Calculated properties

When tetragonal As2Ga3P (space group I-4m2) is calculated with HSE06@PBE, the theoretical bandgap is 1.71 eV.

We ran GGA-PBEsol on orthorhombic HfO6Pb2Sn (space group Pmm2) and found that its theoretical bandgap is 2.34 eV.